[r2SCAN meta-GGA] FK3O4Se (space group I4/mcm, tetragonal) (remark: without LO-TO splitting): highest Γ-point phonon frequency = 888 cm-1